Computed values

A neutral Ru monovacancy (site 1 of 3) in La-Ru-Co-Ga compound La2Ru3CoGa4 (P-4m2, No. 115) (30-atom cell) was studied in DFT (PBEsol), where its density of states N(E) averaged over approximately EF ± 0.4 eV equals 0.760 states/eV per atom.
A (101) slab of Zr-Al-Pb compound Zr5AlPb2 (I4/mcm, No. 140) (7.4 Å film) was studied in DFT (r2SCAN), where its mean nearest-neighbour (NN) spacing equals 2.885 Å, its slab thickness d between the centres of the outermost atoms equals 6.341 Å and its closest atom–atom distance equals 2.781 Å.
A (10-10) slab of Ba-Pd-In compound BaPdIn (P-62m, No. 189) (20.1 Å film) was studied in HISS, where its theoretical band gap equals 0.00 eV.
Within DFT (r2SCAN), yttrium platinum boride (YPt2B) (P3_212, No. 153) is found to have a lattice parameter a of 5.328 Å and a lattice constant c of 7.946 Å.
Within DFT (PBEsol), the (110) surface of Hf2FeIn (P4/mmm) (8.6 Å film) is found to have a density of states N(E) averaged over approximately EF ± 0.2 eV of 0.864 states/eV per atom.
the Mn-Rh-Pt-Al compound MnRhPtAl (F-43m, No. 216) was studied in PET-OMat-S (machine-learned potential), where its lowest q = 0 optical phonon frequency ν_opt (minus sign if imaginary) equals 135.3 cm⁻¹.
Within HSE06+D3(BJ), a sheet of PtTa2S6 (C2/m) (1 layer) is found to have a density of states N(E) averaged over approximately EF ± 0.2 eV of 0.071 states/eV per atom.
Ta2Nb2Ir (Fmmm) was studied in r2SCAN+rVV10+SOC, where its theoretical band gap equals 0.00 eV.
Within hybrid DFT (HSE06), the (101) surface of CaWO4 (I41/a) (9.5 Å film) is found to have a mean nearest-neighbour (NN) spacing of 1.868 Å, a slab thickness d between the centres of the outermost atoms of 8.541 Å and a closest atom–atom distance of 1.752 Å.
Within r2SCAN+rVV10, a neutral Mg monovacancy (next to 2 Ga and 10 Mg) in Mg-Ga-Sn compound Mg14GaSn (P-6m2, No. 187) (32-atom cell) is found to have a density of states N(E) averaged over approximately EF ± 0.4 eV of 0.391 states/eV per atom.
Within PBEsol+DMFT, manganese cobalt silicide (Mn3CoSi) (P2_13, No. 198) is found to have a largest screened d-shell local moment in the paramagnetic phase of 1.444 μB, a maximum instantaneous local moment of a d shell of 2.410 μB and a quasiparticle mass renormalization of 3.139.
Within hybrid DFT (HSE06), a (100)-oriented Pb5S4Te surface (Immm, No. 71) (8.5 Å film) is found to have a theoretical band gap of 1.21 eV.
Within DFT (LDA), a substitutional S impurity at the Br site (next to 2 Ca and 1 Mn) in a sheet of calcium manganese bromide (Ca2MnBr6) (1 in 18) is found to have a net μ_spin per cell of 14 μB and a largest local magnetic moment (spin contribution) of 4.788 μB.
Within HISS, a (110) slab of Hf-Ru-Fe-Ga compound HfRuFeGa (F-43m, No. 216) (4.3 Å film) is found to have a theoretical band gap of 0.00 eV.
Within hybrid DFT (HSE06), the Ni-Au-In compound Ni2AuIn4 (R-3m, No. 166) is found to have a density of states N(E) averaged over approximately EF ± 0.2 eV of 0.365 states/eV per atom.
the Hf-Mo-Fe compound Hf5MoFe4 (P4/mmm, No. 123) was studied in DFT (PBEsol), where its C33 equals 330.0 GPa, its C44 equals 68.05 GPa, its Voigt-Reuss-Hill Poisson ratio ν_VRH equals 0.310, its speed of sound (longitudinal, polycrystalline) equals 4.725 km/s, its transverse sound velocity vt of the polycrystalline aggregate equals 2.478 km/s and its Debye temperature from elastic wave velocities equals 331.2 K.
Within DFT (PBEsol), a (010) slab of Ir-Sn compound Ir2Sn3 (C2/c, No. 15) (6.0 Å film) is found to have a theoretical band gap of 0.00 eV.
Within DFT (PBEsol), BeZn3S2Se2 (R3m, No. 160) is found to have a lowest q = 0 optical phonon frequency ν_opt (minus sign if imaginary) of 48.59 cm⁻¹.
A neutral Al monovacancy (site 2 of 2) in indium aluminum nitride (InAl2N3) (R3, No. 146) (24-atom cell) was studied in DFT (PBEsol), where its net μ_spin per cell equals 3 μB and its largest local magnetic moment (spin contribution) equals 0.572 μB.
Within r2SCAN+rVV10, a substitutional Cd impurity at the Tl site (8-fold site) in thallium cobalt chloride (Tl3CoCl5) (I4/mcm, No. 140) (1 in 12) is found to have a net μ_spin per cell of 11 μB and a largest local magnetic moment (spin contribution) of 2.413 μB.
A neutral P-on-N antisite (site 2 of 2) in In3NPSb (Cm) (36-atom cell, from the pure elements) was studied in r2SCAN+D3(BJ), where its formation enthalpy equals -1.21 eV.
the Mo-Al-Cu compound MoAlCu4 (C2, No. 5) was studied in hybrid DFT (HSE06), where its theoretical band gap equals 0.00 eV.
Within v2-sregTM, a (001) slab of indium gallium antimonide (In2GaSb3) (C2/m, No. 12) (16.8 Å film) is found to have a density of states N(E) averaged over approximately EF ± 0.2 eV of 0.470 states/eV per atom.
Within DFT (r2SCAN), Sb substituting for S in Be2SSe (I-42d) (1 in 8) (remark: doubtful) is found to have a net μ_spin per cell of 0.329 μB and a largest local magnetic moment (spin contribution) of 0.095 μB.
A (10-10) slab of Rh-Pt compound Rh2Pt7 (P-31m, No. 162) (16.5 Å film) was studied in DFT (PBEsol), where its surface formation energy equals 2.44 J/m².
Within DFT (PBEsol), a neutral In monovacancy (8-fold site) in Ca-Zn-In compound Ca3Zn8In3 (C2/m, No. 12) (28-atom cell, from the pure elements) is found to have a formation enthalpy of 1.35 eV.
A neutral Sn-on-Se antisite defect in Sn4SeTe3 (P2/c, No. 13) (32-atom cell, from the pure elements) was studied in DFT (LDA) (remark: doubtful: it includes the strain energy of another functional's geometry), where its formation enthalpy equals 1.26 eV.
Nb substituting for Ge in rutile GeO2 (P42/mnm) (1 in 8) was studied in r2SCAN+D3(BJ), where its substitution energy E_sub equals -1.94 eV.
Within BLYP, Sc3Mn2IrSnGe2 (Amm2, No. 38) (remark: doubtful: it includes the strain energy of another functional's geometry) is found to have an enthalpy of formation of -0.51 eV per atom.
magnesium cadmium zinc telluride (Mg2CdZnTe4) (Cm, No. 8) was studied in DFT (LDA) (remark: doubtful: it includes the strain energy of another functional's geometry), where its mixing energy relative to Cd3ZnTe4 and Mg3ZnTe4 in the Cm structure equals 0.986 meV atom⁻¹.
The (100) surface of PtNi4Cu4 (I4/mmm) (3.8 Å film) was studied in hybrid DFT (HSE06), where its density of states N(E) averaged over approximately EF ± 0.2 eV equals 0.246 states/eV per atom and its largest local magnetic moment (spin contribution) equals 1.043 μB.
The (001) surface of VCr3 (Cmcm) (8.1 Å film) was studied in DFT (r2SCAN), where its mean nearest-neighbour (NN) spacing equals 2.401 Å, its slab thickness d between the centres of the outermost atoms equals 6.077 Å and its closest atom–atom distance equals 2.371 Å.